mercury hafnium chloride (HgHfCl6) (No. 148) by r2SCAN+D3(BJ)-ATM => electron band mass 0.76 m_0
Li2LaInO4 (I-42m) by HSEsol => electron band mass 0.49 m_0
LiZrPtIn (F-43m) by DFT (r2SCAN) => electron band mass 1.29 m_0
ordered In0.2Al0.8P (No. 160) by HSEsol => electron band mass 0.32 m_0